Task: estimate the HSE06 (partly with r2SCAN force constants) + T-matrix and Boltzmann transport result for Te on P's site in zinc-blende InP (space group F-43m) (charge +1, no free-carrier scattering) (remark: the same calculation in r2SCAN missed its lab check on dopants that give free carriers; the defect's scattering is probably a little low).
Answer: lattice thermal conductivity at 300 K (1e17 defects/cm³) 71.1 W/(m K), lattice thermal conductivity at 300 K (1e18 defects/cm³) 66.9 W/(m K), lattice thermal conductivity at 300 K (1e19 defects/cm³) 50.3 W/(m K), lattice thermal conductivity at 300 K (1e20 defects/cm³) 28.2 W/(m K) and lattice thermal conductivity at 300 K (1e21 defects/cm³) 12.3 W/(m K)

Q: What does PBEsol ΔSCF on r2SCAN+rVV10 geometries give for a surface Al atom (bonded to 2 O, and to 2 F of the adsorbate; 0.5 Å below the adsorbate-free surface's top heavy atom) beside reacted F2 (split into 2 × F (on Al)) on amorphous Al2O3 with 7.2 OH groups/nm² (coverage 0.90 per nm²) (remark: its lab check passed, but had no case like this; one small patch, and a learned potential made the glass; the surface is metastable, as it has a lower form; other products may be lower)?
A: The core-level Al 2p3/2 binding-energy shift (relative to the substrate's own line) is 0.94 eV.

Q: What does harmonic transition-state theory on r2SCAN+rVV10//rev-vdW-DF2 give for the loss of one H atom from adsorbed CH3N(C)CH2CH2NCH2 to the Al/Ni-terminated NiAl(110) surface, leaving CH3N(C)CH2CH2NCH* and H* (remark: the same calculation in rev-vdW-DF2 missed its lab check on barriers)?
A: The log10 of the forward rate constant in s⁻¹ (200 °C) is 9.3, the log10 of the forward rate constant in s⁻¹ (300 °C) is 10.0, the log10 of the forward rate constant in s⁻¹ (400 °C) is 10.5 and the log10 of the backward rate constant in s⁻¹ (300 °C, per site at unit coverages) is 7.2.

Q: What does PBEsol ΔSCF on r2SCAN+rVV10 geometries give for a C atom (bonded to 2 H, N and C; C-N 1.41 Å, C-C 1.52 Å) of intact adsorbed trimethyl(pyrrolidino)silane on Ru(0001) with a quarter monolayer of atomic oxygen adsorbed at hcp hollows in a (2×2) arrangement (coverage 0.99 per nm²) (remark: not checked against measurements)?
A: The core-level C 1s binding-energy shift (relative to C bonded to 2 H, N and C in gaseous SiMe3(NC4H8), after adding the adsorbate-free surface's work function) is -0.67 eV.